When TaNi2 in Cmmm is calculated with HSEsol, the D(E) averaged from about 0.4 eV below to about 0.4 eV above EF is 0.719 states/eV per atom.
We ran r2SCAN+SOC on W3Rh5 in Amm2 and found that its D(E) averaged from about 0.4 eV below to about 0.4 eV above EF is 0.727 states/eV per atom.
We ran TPSS on monoclinic CGe2Pb3Si2 in #8 and found that its D(E) averaged from about 0.4 eV below to about 0.4 eV above EF is 0.163 states/eV per atom.
We ran HSE on RbK3N4F2 in Cm and found that its D(E) averaged from about 0.4 eV below to about 0.4 eV above EF is 0.331 states/eV per atom and its formation energy referenced to the C2/m phases of K2N2F and Rb2N2F is 3.284 meV atom⁻¹.